First-principles data

| formula | space group | system | method | remark | net magnetization [μ_B/atom] |
|---|---|---|---|---|---|
| Ni5Co6Fe | P3m1 | - | DFT (r2SCAN) | - | 1.45 |
| FeCoPd2 | Fm-3m | - | DFT (PBE) | - | 1.40 |
| Li2ReCl6 | R-3 | - | rVV10 | not the ground state | 0.33 |
| AlFe | Pm-3m | - | DFT (PBEsol) | - | 0.35 |
| CrKO2 | C2/m | under biaxial strain of +1% in the (100) plane | DFT (PBEsol) | - | 0.00 |
| Li2MnF6 | P-3m1 | +2% biaxial strain in the (0001) plane | DFT (PBEsol) | - | 0.33 |
| Ti3NbO8 | C222 | under +4.5% shear between [100] and [010] | DFT (PBE) | - | 0.04 |
| AlFeBi2O6 | R3 | under +3.38% shear between [0001] and [11-20] | DFT (PBEsol) | - | 0.50 |